Computed values

| Compound | Symmetry | Case | Theory | Remark | Result |
|---|---|---|---|---|---|
| polar orthorhombic hafnia | No. 29 | aluminum–strontium defect pair (Al_Hf–Sr_Hf) | PBE0 | the host may rearrange around Al_Hf–Sr_Hf(0); the host may rearrange around Al_Hf–Sr_Hf(-1) | acceptor level (0/−) above E_v 1.17 eV |
| HfS2 (hafnium disulfide) | No. 166 | phosphorus incorporated on the sulfur sublattice (P_S) | r2SCAN+rVV10 with HSE06 band edges | - | acceptor level (0/−) above E_v 0.70 eV; acceptor level (0/−) below E_c 1.08 eV |